BaIn4 (C2/m) | DFT (r2SCAN) | width of the hyperbolic region: 0.00 eV | average interband dielectric loss factor ε″ over the 800–2500 nm band: 42
SrCuSb (P-6m2) | r2SCAN+rVV10 | width of the hyperbolic region: 0.11 eV | average interband dielectric loss factor ε″ over the 800–2500 nm band: 0.31
LaCu2Ag2 (I4/mmm) | DFT (r2SCAN) | width of the hyperbolic region: 0.00 eV | average interband dielectric loss factor ε″ over the 800–2500 nm band: 51
ZrTa4Nb (P-3m1) | DFT (r2SCAN) | width of the hyperbolic region: 0.00 eV | average interband dielectric loss factor ε″ over the 800–2500 nm band: 22